Calculated properties

1. aluminum bismuth sulfide (AlBiS) [No. 36], -3% biaxial strain in the (001) plane: LDA near-Fermi-level density of states (DOS, window half-width ≈ 0.2 eV) 0.138 states/eV per atom